Within DFT (PBEsol), CaB2O4 (Cccm) (remark: doubtful) is found to have an orientationally averaged effective hole mass (harmonic average) of 1.356 m₀. Zn7S3Se4 (No. 44) (-0.5% isotropic strain within the (001) plane) was studied in DFT (r2SCAN), where its orientationally averaged effective hole mass (harmonic average) equals 0.367 m₀, its strain-induced change in total energy equals 0.326 meV atom⁻¹ and its average in-plane stress (σxx + σyy)/2 (tensile > 0) equals -0.441 GPa. Within DFT (PBEsol), Sr2ZrTiO6 (No. 14) (remark: doubtful) is found to have an orientationally averaged effective hole mass (harmonic average) of 4.500 m₀. Within DFT (r2SCAN), H2TaNbO6 (No. 146) is found to have an orientationally averaged effective hole mass (harmonic average) of 0.992 m₀. Tl4MnSnF12 (No. 166) (at 6 GPa) was studied in vdW-DF-cx, where its orientationally averaged effective hole mass (harmonic average) equals 1.590 m₀ and its maximum local spin moment equals 2.599 μB. ZrGeO4 (No. 125) (-1% isotropic strain within the (001) plane) was studied in DFT (PBEsol) (remark: doubtful), where its orientationally averaged effective hole mass (harmonic average) equals 4.531 m₀. Within HSE06+D3, C6H6BFO2 (No. 14) (remark: doubtful: two programs disagree under rVV10) is found to have an orientationally averaged effective hole mass (harmonic average) of 3.419 m₀. C9H5N (No. 2) (at 2 GPa) was studied in DFT (LDA), where its orientationally averaged effective hole mass (harmonic average) equals 2.897 m₀. Within HLE16, Ba2BiTaO6 (No. 12) (+3% isotropic strain within the (010) plane) (remark: doubtful) is found to have an orientationally averaged effective hole mass (harmonic average) of 0.489 m₀. ordered In0.75Ga0.25Te (No. 156) was studied in r2SCAN+D3(BJ), where its orientationally averaged effective hole mass (harmonic average) equals 0.181 m₀. Within DFT (PBEsol), MnGaSi (No. 62) (remark: doubtful: the gap is so narrow that the bands may be inverted) is found to have an orientationally averaged effective hole mass (harmonic average) of 1.105 m₀. Within vdW-DF-cx, hexagonal delafossite YCuO2 (ε_biax = -4.5% in the (0001) plane, all other strains zero) (remark: doubtful) is found to have an orientationally averaged effective hole mass (harmonic average) of 6.888 m₀. CaMg2P2 (I4/mmm) was studied in TASK, where its orientationally averaged effective hole mass (harmonic average) equals 0.457 m₀. Cu2SiSeS2 (No. 9) was studied in DFT (PBEsol), where its orientationally averaged effective hole mass (harmonic average) equals 0.382 m₀, its modulus of rigidity (Hill average) equals 36.09 GPa, its isotropic Young's modulus in the Voigt–Reuss–Hill (VRH) scheme equals 95.17 GPa, its ν_VRH equals 0.318 and its polycrystalline P-wave velocity equals 5.436 km/s. Within r2SCAN+D4, monoclinic tetrathiafulvalene (C6H4S4) (+1% isotropic strain within the (001) plane) is found to have an orientationally averaged effective hole mass (harmonic average) of 2.270 m₀, a strain-induced change in total energy of 0.178 meV atom⁻¹ and an average in-plane stress (σxx + σyy)/2 (tensile > 0) of 0.202 GPa. Pb3SnMgTe5 (No. 160) was studied in vdW-DF2, where its orientationally averaged effective hole mass (harmonic average) equals 0.140 m₀.